Simulation summary

compound; functional; remark; r(Hf···N) of the scissile bond in the transition structure [Å]; N-H separation at the saddle point for the nascent bond [Å]; transition-state imaginary-mode wavenumber with immobile slab atoms, sign dropped [1/cm]; total net Bader charge of the adsorbed species in the TS geometry [e]; ZPE correction to the forward barrier [eV]
reaction Hf(N(CH3)2)2(NH)* + H* → Hf(N(CH3)2)(NH)* + HN(CH3)2* on Hf/N-terminated HfN(100); rev-vdW-DF2; "the program warned about an electronic state; the saddle is only one stage's, and another may be higher; DFT didn't follow the whole path"; 2.29; 1.31; 1130; -0.42; -0.01